{"compound": "Si-terminated IrSi(011) slab (axes b < a < c) carrying adsorbed IrCl₂", "method": "r2SCAN+rVV10//rev-vdW-DF2", "remark": "the same calculation in rev-vdW-DF2 missed its lab check", "formation energy relative to Ir(s), HCl(g) and H₂(g) [eV]": -1.19}
{"compound": "SiHBr2 adsorbed on Si-terminated ZrSi2(021) (axes c < a < b)", "method": "rev-vdW-DF2", "remark": "this method missed its lab check", "formation energy w.r.t. HBr(g) + SiH₄(g) + H₂(g) [eV]": -2.75}
{"compound": "BBB adsorbed on Si-terminated C54-TiSi2(111)", "method": "rev-vdW-DF2", "remark": "this method missed its lab check; the surface itself rearranges", "E_f (vs. BH₃(g), H₂(g)) [eV]": -2.23}
{"compound": "SiHOC(CH₃)(CHC(CH₃)(O)) on the (0001) surface of ruthenium", "method": "RPBE//rev-vdW-DF2", "remark": "the same calculation in rev-vdW-DF2 missed its lab check", "formation energy relative to CH₄(g), H₂O(g), SiH₄(g) and H₂(g) [eV]": 5.15}
{"compound": "Rh(C2H4)(acac) adsorbed on Rh(111)", "system": "acac: acetylacetonate", "method": "optB88-vdW//rev-vdW-DF2", "remark": "the same calculation in rev-vdW-DF2 missed its lab check", "formation energy referenced to solid Rh and gas-phase CH₄, H₂O and H₂ [eV]": 6.18}
{"compound": "Mo(N(CH3)2)2 adsorbed on Mo(110)", "method": "RPBE//rev-vdW-DF2", "remark": "the same calculation in rev-vdW-DF2 missed its lab check", "formation energy referenced to solid Mo and gas-phase CH₄, NH₃ and H₂ [eV]": 4.09}
{"compound": "SiFN(CH₃)₂ adsorbate on Ru/Si-terminated RuSi(110) in the CsCl structure", "method": "r2SCAN+rVV10//rev-vdW-DF2", "remark": "the same calculation in rev-vdW-DF2 missed its lab check", "E_f vs. CH₄(g), NH₃(g), SiH₄(g), HF(g) and H₂(g) [eV]": -1.08}
{"compound": "hydrogen interstitial near the heterointerface of an amorphous Al₂O₃ film on amorphous InGaZnO₄", "system": "site in a-InGaZnO₄ at 4.5 Å from interface no. 1, bound to 1 O in the +1 state and to 1 Ga in the -1 state, Fermi energy at the a-InGaZnO₄ valence band edge, vs. H₂ molecules", "method": "HISS", "remark": "one site in one model; the H stays a proton, with its electrons on the stack's own atoms; not checked against measurements", "E_f (q = 0) [eV]": 1.03}